Calculated properties

r2SCAN predicts that cubic Cu₃La₃Sb₄ (I-43d, No. 220) has a crystallographic density Dx of 7.52 g/cm^3, an energy relative to the most stable decomposition products of -6 meV atom⁻¹ and a cohesive energy (E_coh) of 4.31 eV atom⁻¹.

r2SCAN+rVV10 predicts that orthorhombic CuPtCsC₄ (Cmme, No. 67) has a crystallographic density Dx of 5.57 g/cm^3, an energy relative to the most stable decomposition products of 65 meV atom⁻¹, a cohesive energy (E_coh) of 6.03 eV atom⁻¹ and a DOS at EF of 0.28 per eV per atom.

r2SCAN gives VNiPt2 (P4/mmm) a crystallographic density Dx of 15.23 g/cm^3, an energy relative to the most stable decomposition products of 48 meV atom⁻¹, a cohesive energy (E_coh) of 5.62 eV atom⁻¹ and a DOS at EF of 0.88 per eV per atom.

r2SCAN predicts that monoclinic RuRe₅N₂ (P2/m, No. 10) has a crystallographic density Dx of 18.18 g/cm^3, a cohesive energy (E_coh) of 6.76 eV atom⁻¹ and a DOS at EF of 0.41 per eV per atom.